First-principles data

With WC, we obtain for MgNiIn intermetallic (#107) a density of states within about 0.2 eV of the Fermi level of 0.390 states/eV per atom and a mean Fermi velocity of 6.314 10⁵ m/s.
Calculations on RuRh2Pt intermetallic (#139) with r2SCAN+SOC yield a theoretical band gap of 0.00 eV.
Calculations on Au3Cu intermetallic (#194) with DFT-PBEsol yield a phonon-limited resistivity at 300 K of 3.8 μΩ cm. When Au3Cu (Fm-3m) is measured, the resistivity is 2.3 μΩ cm (298 K, disordered, phonon part only).
Calculations on BaSrCuAs2 (barium strontium copper arsenide) (#36) (+4.5% shear strain between [001] and [010]) with DFT-PBEsol (remark: without LO-TO splitting) yield a highest zone-center phonon of 211 cm⁻¹.
With DFT-r2SCAN, we obtain for ordered MgSe0.5Te0.5 (#166) an electron effective mass of 0.26 electron masses.
Calculations on AgCNS (#58) (-1.5% biaxial strain in the (001) plane) with DFT-PBEsol yield a theoretical smallest direct gap of 2.146 eV.
Calculations on Al3B2As5 (#160) (+2.4% biaxial strain in the (10-10) plane) with DFT-PBEsol (remark: without LO-TO splitting) yield a highest zone-center phonon of 626 cm⁻¹.
Calculations on Mg2YLu2In intermetallic (#156) with MACE-MPA-0 (machine-learned potential) yield a transverse speed of sound in a polycrystal of 2.027 km/s and an elastic Debye temperature of 227.0 K.
With DFT-r2SCAN, we obtain for Zn7STe6 (#166) a formation energy of -0.26 eV per atom.
Calculations on NaHSe (P21/m) with DFT-HSE06 yield a theoretical smallest direct gap of 3.520 eV.
Calculations on NaLi2AlF6 (sodium lithium aluminum fluoride) (#148) with AFQMC yield a cohesive energy of 4.766 eV/atom.
Calculations on ordered TiGe0.5Si1.5 (#129) with DFT-HSE06 yield a density of states within about 0.4 eV of the Fermi level of 0.567 states/eV per atom.